Calculated properties

PBE gives tetragonal Ag₂SrTa₂Te₇ (I4/mmm) a computed band gap of 0.00 eV. vdW-DF-cx predicts that cubic potassium hexafluoronickelate(IV) (Fm3̄m) has a volume per atom of 15.0 Å³/atom. rev-vdW-DF2 gives tetragonal lithium zinc antimonide (P4/nmm) (+0.5% isotropic strain within the (100) plane) (remark: doubtful) a DOS within ~0.2 eV of E_F of 0.082 states/eV per atom. PBE gives trigonal CrO₉W₂ (P3̄m1) (remark: doubtful) a DOS within ~0.4 eV of E_F of 0.398 states/eV per atom. MACE-MPA-0 (machine-learned potential) gives trigonal C₇GePb₇Sn (P3m1) a formation energy of 1.22 eV/atom. PBE predicts that Sn3Ge13 (P3m1) has a formation energy of 0.05 eV/atom. GFN1-xTB (tight binding) predicts that orthorhombic GeSi (Pmma) has a volume per atom of 23.1 Å³/atom. PBE predicts that Ta4CN (P-3) (remark: doubtful: it includes the strain energy of another functional's geometry) has an energy relative to the P312 ordering of -7.730 meV per atom.